NH$_{2}$/NH$_{3}$-terminated AlN(0001) (3:1, one adsorbate on each top Al atom), Al atom (bonded to 3 C, and to N of the surface) of intact adsorbed AlMe3, adsorption density 1.00 nm⁻² by r²SCAN ΔSCF on r²SCAN+rVV10 geometries (remark: its lab check passed, but had no case like this; the slab has an unscreened polarization field) => Al 2p3/2 final-state shift vs. the substrate line 0.43 eV